compound & case & functional & remark & result \\
\hline
rupture of the Si-N bond of Si(NH2)F2-N(SiH3)2 (cluster model of silicon nitride) in aqueous solution by the anion HO2⁻ with its O-O bond kept & 3 further explicit waters, etchant at 1 mol/L, associative path & r2SCAN-D4/SMD//B3LYP-D4 & this method missed its lab check; the change with temperature is unreliable; probably overstates the barrier, as another protonated group would leave first; ωB97M-V's Si-N barriers are far below those from measured etch rates & decadic logarithm of the Eyring–Polanyi rate per bond in s⁻¹ at 80 °C with etchant at 1 mol dm⁻³ 5.8 \\
aq. H2O2 oxidation of In(OH)2(H2O)-AsH2 (In-As bond, InAs cluster model) & 2 further explicit waters, etchant at 1 mol/L, multistep oxidation & PBE0-D3(BJ)/SMD//B3LYP-D4 & this method missed its lab check; the change with temperature is unreliable; the metal has fewer neighbors than in many solids, so may react far more easily than its film; the metal may hold too few waters; ωB97M-V's barriers on metals are below measured ones & decadic logarithm of the Eyring–Polanyi rate per bond in s⁻¹ at 80 °C with etchant at 1 mol dm⁻³ -4.8 \\
the aqueous cleavage of the Si-O bond of Si(OSiH3)(OH)2-OSiH3 (a cluster model of SiO2) by water & no further explicit waters, etchant at 1 mol/L, associative path & r2SCAN-D4/SMD//B3LYP-D4 & this method missed its lab check; the change with temperature is unreliable & lg(k/s⁻¹) per bond from Eyring theory in pure H2O at 80 °C -7.8; lg(k/s⁻¹) per bond from Eyring theory in pure H2O at 160 °C -5.0 \\
Si-Si bond cleavage in Si(SiH3)2(OH)-SiH3 (a cluster model of silicon) by OH⁻ in aqueous solution & no further explicit waters, etchant at 1 mol/L, associative path & DLPNO-CCSD(T)/CBS//B3LYP-D4 plus ωB97M-V/SMD solvation & this method missed its lab check; the change with temperature is unreliable; with so few waters the barrier may be far off & decadic logarithm of the Eyring–Polanyi rate per bond in s⁻¹ at 80 °C with etchant at 1 mol dm⁻³ 2.9 \\
NH3-mediated water attack that cleaves the Si–C bond of Si(OH)2F-CH3 (a molecular model of a low-κ organosilicate) in aqueous solution & 3 further explicit waters, etchant at 1 mol/L, associative path & DLPNO-CCSD(T)/CBS//B3LYP-D4 plus ωB97M-V/SMD solvation & this method missed its lab check; the change with temperature is unreliable & decadic logarithm of the Eyring–Polanyi rate per bond in s⁻¹ at 80 °C with etchant at 1 mol dm⁻³ -12.6 \\
B–N bond cleavage in B(NH2)2–NHB(NH2)2 (cluster model of BN) by aqueous H3PO4 & 3 further explicit waters, etchant at 1 mol/L, associative path & ωB97M-V/C-PCM//B3LYP-D4 & this method missed its lab check; the change with temperature is unreliable; probably overstates the barrier, as another protonated group would leave first & decadic logarithm of the Eyring–Polanyi rate per bond in s⁻¹ at 80 °C with etchant at 1 mol dm⁻³ 6.5; decadic logarithm of the Eyring–Polanyi rate per bond in s⁻¹ at 160 °C with etchant at 1 mol dm⁻³ 5.5 \\
the aqueous cleavage of the Ge-Si bond of GeH(SiH3)2-SiH3 (a cluster model of SiGe) by HF2⁻ with NH4⁺ & 3 further explicit waters, etchant at 1 mol/L, its parts already together, direct path with no adduct & ωB97M-V/C-PCM//B3LYP-D4 & this method missed its lab check; the change with temperature is unreliable; ωB97M-V's barriers for Ge and SiGe are far above those from measured etch rates & per-bond log10 TST rate (rate in s⁻¹) for 1 M preassociated etchant at T = 80 °C -15.4 \\
HF-mediated Sc–N bond scission in the ScN model cluster ScCl2(H2O)-NHSc(OH)2(H2O) in water & 3 further explicit waters, etchant at 1 mol/L, a path on which the metal first binds the new group & PBE0-D3(BJ)/SMD//B3LYP-D4 & this method missed its lab check; the change with temperature is unreliable; the metal has fewer neighbors than in many solids, so may react far more easily than its film; the metal may hold too few waters; ωB97M-V's barriers on metals are below measured ones; forms with a further bridge, which can be much lower, were left out & decadic logarithm of the Eyring–Polanyi rate per bond in s⁻¹ at 80 °C with etchant at 1 mol dm⁻³ 3.8 \\
Si(OH)3-SiH2F + HO2⁻ reaction in water (Si–Si bond oxidation, silicon cluster model) & 3 further explicit waters, etchant at 1 mol/L, multistep oxidation & PBE0-D3(BJ)/SMD//B3LYP-D4 & this method missed its lab check; the change with temperature is unreliable & decadic logarithm of the Eyring–Polanyi rate per bond in s⁻¹ at 80 °C with etchant at 1 mol dm⁻³ 8.9 \\
Zr–O bond cleavage by HCl in the zirconium silicate cluster model ZrF3-OSi(OH)3 in aqueous solution & 3 further explicit waters, etchant at 1 mol/L, its parts already together, a path on which the metal first binds the new group & r2SCAN-D4/SMD//B3LYP-D4 & this method missed its lab check; the change with temperature is unreliable; the metal has fewer neighbors than in many solids, so may react far more easily than its film; the metal may hold too few waters; ωB97M-V's barriers on metals are below measured ones; forms with a further bridge, which can be much lower, were left out & per-bond log10 TST rate (rate in s⁻¹) for 1 M preassociated etchant at T = 80 °C 6.6 \\
H3PO4-mediated Sc–N bond scission in the ScN model cluster ScF2(H2O)-NHSc(OH)2(H2O) in water & 3 further explicit waters, etchant at 1 mol/L, a path on which the metal first binds the new group & ωB97M-V/C-PCM//B3LYP-D4 & this method missed its lab check; the change with temperature is unreliable; the metal has fewer neighbors than in many solids, so may react far more easily than its film; the metal may hold too few waters; ωB97M-V's barriers on metals are below measured ones; forms with a further bridge, which can be much lower, were left out & decadic logarithm of the Eyring–Polanyi rate per bond in s⁻¹ at 80 °C with etchant at 1 mol dm⁻³ 2.8; decadic logarithm of the Eyring–Polanyi rate per bond in s⁻¹ at 160 °C with etchant at 1 mol dm⁻³ 4.5 \\
H3PO4-promoted aqueous Ge-Ge hydrolysis in germanium modeled as the GeH2(OH)-GeH3 cluster & 3 further explicit waters, etchant at 1 mol/L, direct path with no adduct & LC-ωPBE-D3(BJ)/SMD//B3LYP-D4 & this method missed its lab check; the change with temperature is unreliable; ωB97M-V's barriers for Ge and SiGe are far above those from measured etch rates & decadic logarithm of the Eyring–Polanyi rate per bond in s⁻¹ at 80 °C with etchant at 1 mol dm⁻³ -13.4; decadic logarithm of the Eyring–Polanyi rate per bond in s⁻¹ at 160 °C with etchant at 1 mol dm⁻³ -10.4 \\
the aqueous cleavage of the B-O bond of BF2-OSi(OH)3 (a cluster model of borosilicate glass) by H3PO4 & 3 further explicit waters, etchant at 1 mol/L, associative path & LC-ωPBE-D3(BJ)/SMD//B3LYP-D4 & this method missed its lab check; rough, as its top isn't a saddle & decadic logarithm of the Eyring–Polanyi rate per bond in s⁻¹ at 25 °C with etchant at 1 mol dm⁻³ -1.6 \\
HF-mediated Zr–O bond scission in the ZrO2 model cluster Zr(OH)3-OZr(OH)3 in water & 2 further explicit waters, etchant at 1 mol/L, a path on which the metal first binds the new group & LC-ωPBE-D3(BJ)/SMD//B3LYP-D4 & this method missed its lab check; the change with temperature is unreliable; the metal has fewer neighbors than in many solids, so may react far more easily than its film; the metal may hold too few waters; ωB97M-V's barriers on metals are below measured ones; forms with a further bridge, which can be much lower, were left out & decadic logarithm of the Eyring–Polanyi rate per bond in s⁻¹ at 80 °C with etchant at 1 mol dm⁻³ 5.3 \\
Hf–N hydrolysis step in wet etching of surface-oxidized hafnium nitride by pure water (Hf(OH)3-NHHf(OH)3 cluster) & 3 further explicit waters, in pure water, hydrolysis & LC-ωPBE-D3(BJ)/SMD//B3LYP-D4 & this method missed its lab check; the change with temperature is unreliable; the metal has fewer neighbors than in many solids, so may react far more easily than its film; the metal may hold too few waters; ωB97M-V's barriers on metals are below measured ones; forms with a further bridge, which can be much lower, were left out & lg(k/s⁻¹) per bond from Eyring theory in pure H2O at 80 °C 1.9; lg(k/s⁻¹) per bond from Eyring theory in pure H2O at 160 °C 3.7 \\